Calculations on Zr2CoPd3Ge3 (Amm2) with HSE06 hybrid DFT yield a density of states within about 0.4 eV of the Fermi energy of 0.451 states/eV per atom.

Calculations on the (10-10) La3ZnIn2 surface (P-3m1) (9.4 Å film) with N12 (remark: doubtful: it includes the strain energy of another functional's geometry) yield a surface energy σ of 0.9 J m-2.

With DFT-LDA, we obtain for substitutional zinc on the gallium site (ZnGa) (site 1 of 2) in Ga2AlAs3 (C222_1) (1 in 8) (remark: doubtful: it includes the strain energy of another functional's geometry) an energy of substitution of 0.8 eV.

With HISS, we obtain for the (110) YbHg surface (Pm-3m) (15.6 Å film) (remark: doubtful: it includes the strain energy of another functional's geometry) a surface energy σ of 0.7 J m-2.

With r²SCAN+SOC, we obtain for the neutral tellurium self-interstitial (Te_i) in NaZr2AsTe2 (R-3m) (24-atom cell, from the pure elements) (remark: doubtful: it includes the strain energy of another functional's geometry) a defect formation enthalpy ΔHf of 2.6 eV.

With HSE06+D3(BJ), we obtain for GeSSe (P2_1/c) a calculated energy band gap of 2.4 eV.

Calculations on the (010) NiYb surface (Pnma) (9.7 Å film) with r2SCAN meta-GGA (remark: 4f levels left out) yield a calculated energy band gap of 0.0 eV.

With r2SCAN meta-GGA, we obtain for the (100) BaFe2Si2 surface (I4/mmm) (8.1 Å film) an E_vac − EF of 3.2 eV.

Calculations on a neutral indium vacancy defect (VIn) (site 1 of 3) in indium(II) telluride (C2/m) (36-atom cell) with r²SCAN+D3(BJ) yield a mean radial displacement of the defect's first coordination shell (positive outward) of 0.124 Å and a largest displacement magnitude among host-lattice atoms of 0.479 Å.

Calculations on substitutional gold on the iron site (AuFe) in WFe4Zn (F-43m) (1 in 16) with vdW-DF yield a density of states within about 0.4 eV of the Fermi energy of 0.896 states/eV per atom, a spin polarisation in the vicinity of the Fermi level of -7.30 %, a total magnetization of the cell of 23.32 μB and a largest local magnetic moment (spin contribution) of 1.798 μB.

With r2SCAN meta-GGA, we obtain for substitutional magnesium on the mercury site (MgHg) in tiemannite (mercuric selenide) (1 in 16) a cell length a of 6.169 Å, an avg. dopant–NN distance (4 neighbors) of 2.590 Å and a change in cell volume per atom of -0.715 %.

With DFT (PBEsol), we obtain for substitutional copper on the nickel site (CuNi) in RuCo2NiAl4 (C2) (1 in 4) an energy of substitution of 0.8 eV.

With PET-OMat-S (machine-learned potential), we obtain for substitutional molybdenum on the tungsten site (MoW) in Ta3W (P4/mmm) (1 in 8) an energy of substitution of -0.1 eV.

With vdW-DF, we obtain for Au substituting for Ni in PdNiGe (P4/nmm) (1 in 8) a density of states within about 0.4 eV of the Fermi energy of 0.332 states/eV per atom.

With r²SCAN+SOC, we obtain for the (100) Pd3S surface (Cmcm) (3.7 Å film) a density of states within about 0.2 eV of the Fermi energy of 0.915 states/eV per atom.

Calculations on Co2AgAl3 (P4/mmm) with HISS yield a density of states within about 0.4 eV of the Fermi energy of 0.210 states/eV per atom.

Calculations on substitutional lead on the germanium site (PbGe) in copper germanium telluride (Cm) (1 in 5) with DFT (PBEsol) yield an energy of substitution of 0.2 eV.

With optB88-vdW, we obtain for a neutral nitrogen vacancy defect (VN) (next to 6 Ta) in Ta3Nb2C2N3 (P3m1) (40-atom cell, from the pure elements) (remark: doubtful: it includes the strain energy of another functional's geometry) a defect formation enthalpy ΔHf of 3.7 eV.

Calculations on Fe6GaSi (P4/mmm) with PET-OMat-S (machine-learned potential) yield a c44 of 132.8 GPa and a Voigt-Reuss-Hill Poisson ratio ν_VRH of 0.314.

Calculations on VPt2S3Se3 (Cm) with r²SCAN+D3(BJ) yield a mean interlayer distance of 5.569 Å.

With r2SCAN meta-GGA, we obtain for MnNi3Ga2 (P-3m1) a cell length a of 4.069 Å, a c-axis length of 5.028 Å, a density ρ of 8.533 g/cm^3, a ⟨dNN⟩ of 2.455 Å and a separation of the closest pair of atoms of 2.425 Å.

With r²SCAN+SOC, we obtain for the (001) V2W5 surface (C2/m) (6.9 Å film) (remark: doubtful: it includes the strain energy of another functional's geometry) a surface energy σ of 4.0 J m-2.

With r2SCAN meta-GGA, we obtain for a neutral gold vacancy defect (VAu) (next to 7 In and 1 Sb) in Au3In4Sb2 (P3m1) (36-atom cell) a mean radial displacement of the defect's first coordination shell (positive outward) of -0.164 Å and a largest displacement magnitude among host-lattice atoms of 0.235 Å.

With HSE06 hybrid DFT, we obtain for a (110) film of Mg2Sc2MnS6 (about 10 Å thick (on the ordered crystal's own axes)) an E_vac − E_VBM of 5.8 eV.